Within DFT (r2SCAN), Hf5C4O (C2/m, no. 12) is found to have a Fermi-surface variation of the superconducting energy gap Δ calculated with r2SCAN of 84 %, a clean-limit coherence length (r2SCAN) of 732 nm, a λL (clean limit, r2SCAN) of 46 nm, a r2SCAN product λ⟨ω²⟩ of EPC constant and mean square phonon frequency of 973 meV² and an Allen–Dynes logarithmic average frequency of 32.9 meV.
beta-elemental tantalum (P4_2/mnm, no. 136) was studied in DFT (r2SCAN), where its Fermi-surface variation of the superconducting energy gap Δ calculated with r2SCAN equals 28 %, its clean-limit coherence length (r2SCAN) equals 51 nm, its λL (clean limit, r2SCAN) equals 136 nm, its r2SCAN product λ⟨ω²⟩ of EPC constant and mean square phonon frequency equals 128 meV² and its Allen–Dynes logarithmic average frequency equals 11.9 meV.
LaScZn4 (P6/mmm) was studied in DFT (r2SCAN), where its Fermi-surface variation of the superconducting energy gap Δ calculated with r2SCAN equals 46 %, its clean-limit coherence length (r2SCAN) equals 384 nm, its λL (clean limit, r2SCAN) equals 66 nm, its product λ⟨ω²⟩ of EPC constant and mean square phonon frequency equals 88.5 meV² and its logarithmic average phonon frequency ω_log in r2SCAN equals 10.9 meV.
Sc3PbS (Cmcm, no. 63) was studied in DFT (r2SCAN), where its Fermi-surface variation of the superconducting energy gap Δ calculated with r2SCAN equals 89 %, its clean-limit coherence length (r2SCAN) equals 177 nm, its λL (clean limit, r2SCAN) equals 85 nm, its r2SCAN product λ⟨ω²⟩ of EPC constant and mean square phonon frequency equals 164 meV², its logarithmic average phonon frequency ω_log in r2SCAN equals 11.4 meV and its depairing critical current density in the clean limit equals 7.97 MA/cm².
CuSe2 (Pa-3) was studied in DFT (r2SCAN), where its Fermi-surface variation of the superconducting energy gap Δ calculated with r2SCAN equals 28 %, its intrinsic coherence length ξ0 equals 178 nm, its λL (clean limit, r2SCAN) equals 66 nm, its r2SCAN product λ⟨ω²⟩ of EPC constant and mean square phonon frequency equals 120 meV² and its logarithmic average phonon frequency ω_log in r2SCAN equals 11.4 meV.
TaNbB3 (Cmcm) was studied in DFT (r2SCAN), where its Fermi-surface variation of the superconducting energy gap Δ calculated with r2SCAN equals 56 %, its clean-limit coherence length (r2SCAN) equals 555 nm, its λL (clean limit, r2SCAN) equals 41 nm, its r2SCAN product λ⟨ω²⟩ of EPC constant and mean square phonon frequency equals 916 meV² and its Allen–Dynes logarithmic average frequency equals 33.0 meV.
SrPrIr4 (F-43m, no. 216) was studied in DFT (r2SCAN), where its Fermi-surface variation of the superconducting energy gap Δ calculated with r2SCAN equals 23 %, its clean-limit coherence length (r2SCAN) equals 5 nm, its λL (clean limit, r2SCAN) equals 108 nm, its r2SCAN product λ⟨ω²⟩ of EPC constant and mean square phonon frequency equals 176 meV², its logarithmic average phonon frequency ω_log in r2SCAN equals 8.0 meV and its depairing critical current density in the clean limit equals 161 MA/cm².
Within DFT (r2SCAN), Cu4Se5S (Pmmn) is found to have a Fermi-surface variation of the superconducting energy gap Δ calculated with r2SCAN of 34 %, an intrinsic coherence length ξ0 of 88 nm, a λL (clean limit, r2SCAN) of 84 nm, a r2SCAN product λ⟨ω²⟩ of EPC constant and mean square phonon frequency of 136 meV² and a logarithmic average phonon frequency ω_log in r2SCAN of 10.0 meV.
Within DFT (r2SCAN), BaZn (Pnma, no. 62) is found to have a Fermi-surface variation of the superconducting energy gap Δ calculated with r2SCAN of 55 %, a clean-limit coherence length (r2SCAN) of 113 nm, a λL (clean limit, r2SCAN) of 101 nm, a r2SCAN product λ⟨ω²⟩ of EPC constant and mean square phonon frequency of 50 meV² and a logarithmic average phonon frequency ω_log in r2SCAN of 6.4 meV.
ordered Hf0.75Ti0.25N (R-3m, no. 166) was studied in DFT (r2SCAN), where its Fermi-surface variation of the superconducting energy gap Δ calculated with r2SCAN equals 40 %, its clean-limit coherence length (r2SCAN) equals 49 nm, its λL (clean limit, r2SCAN) equals 38 nm, its r2SCAN product λ⟨ω²⟩ of EPC constant and mean square phonon frequency equals 1106 meV² and its logarithmic average phonon frequency ω_log in r2SCAN equals 24.9 meV.
Pr3Sn5 (Cmcm, no. 63) was studied in DFT (r2SCAN), where its Fermi-surface variation of the superconducting energy gap Δ calculated with r2SCAN equals 26 %, its clean-limit coherence length (r2SCAN) equals 34 nm, its λL (clean limit, r2SCAN) equals 115 nm, its product λ⟨ω²⟩ of EPC constant and mean square phonon frequency equals 91 meV² and its logarithmic average phonon frequency ω_log in r2SCAN equals 6.3 meV.
ordered Hf0.5Zr2.5N2 (C2/m, no. 12) was studied in DFT (r2SCAN), where its Fermi-surface variation of the superconducting energy gap Δ calculated with r2SCAN equals 43 %, its clean-limit coherence length (r2SCAN) equals 94 nm, its λL (clean limit, r2SCAN) equals 73 nm, its r2SCAN product λ⟨ω²⟩ of EPC constant and mean square phonon frequency equals 645 meV² and its logarithmic average phonon frequency ω_log in r2SCAN equals 22.4 meV.
Tb3ReB7 (Cmcm) was studied in DFT (r2SCAN), where its Fermi-surface variation of the superconducting energy gap Δ calculated with r2SCAN equals 70 %, its clean-limit coherence length (r2SCAN) equals 68 nm, its λL (clean limit, r2SCAN) equals 137 nm, its r2SCAN product λ⟨ω²⟩ of EPC constant and mean square phonon frequency equals 926 meV² and its logarithmic average phonon frequency ω_log in r2SCAN equals 28.4 meV.
holmium monosulfide (Fm-3m, no. 225) was studied in DFT (r2SCAN), where its Fermi-surface variation of the superconducting energy gap Δ calculated with r2SCAN equals 59 %, its clean-limit coherence length (r2SCAN) equals 222 nm, its λL (clean limit, r2SCAN) equals 36 nm, its r2SCAN product λ⟨ω²⟩ of EPC constant and mean square phonon frequency equals 196 meV² and its Allen–Dynes logarithmic average frequency equals 11.7 meV.
Pt (Fm-3m) was studied in DFT (r2SCAN), where its Fermi-surface variation of the superconducting energy gap Δ calculated with r2SCAN equals 66 %, its clean-limit coherence length (r2SCAN) equals 240 nm, its λL (clean limit, r2SCAN) equals 28 nm, its product λ⟨ω²⟩ of EPC constant and mean square phonon frequency equals 82.2 meV² and its logarithmic average phonon frequency ω_log in r2SCAN equals 9.6 meV.
Within DFT (r2SCAN), Zr8C3O2 (C2/m) is found to have a Fermi-surface variation of the superconducting energy gap Δ calculated with r2SCAN of 22 %, a clean-limit coherence length (r2SCAN) of 116 nm, a λL (clean limit, r2SCAN) of 98 nm, a r2SCAN product λ⟨ω²⟩ of EPC constant and mean square phonon frequency of 511 meV² and an Allen–Dynes logarithmic average frequency of 22.9 meV.